* Ca2PdPtH8 [C2/m, no. 12]: hybrid DFT (HSE06) (remark: doubtful: it includes the strain energy of another functional's geometry) formation energy referenced to the Immm phases of CaPtH4 and CaPdH4 0.138 meV atom⁻¹